crystal  system  functional  remark  result
hydroxylated monoclinic ZrO2(-111) surface (4.5 bridging OH/nm²)  N atom (bonded to 2 C, and to Zr of the surface) of intact adsorbed imidazole, θ = 0.75 nm⁻²  r2SCAN ΔSCF on r2SCAN+rVV10 geometries  its lab check passed, but had no case like this  BE(N 1s) relative to E_vac of the surface prior to adsorption (single-line experimental calibration) 404.35 eV
amorphous InGaZnO4 cooled from the melt at 270 K/ps  In atom (neighbours O at 2.11, 2.18, 2.20, 2.21, 2.33 and 2.49 Å; nearest metal Ga at 3.11 Å; 4.25 Å from the defect) at an O vacancy holding one H (charge 0; as H on metal; the missing O was bonded to 2 In and 1 Ga; nearest metals Ga at 1.9 Å, In at 2.3 Å, Zn at 2.7 Å, In at 2.7 Å and In at 3.6 Å)  LAK on r2SCAN geometries  a learned potential made the glass; it may ionize in a larger cell; this form is never the stable one in HSE06  atomic s spin population ρs in the PAW sphere 0.007 electrons; α minus β p-electron population in the atom's PAW sphere 0.002 electrons; nd↑ − nd↓ in the atom's PAW sphere 0.000 electrons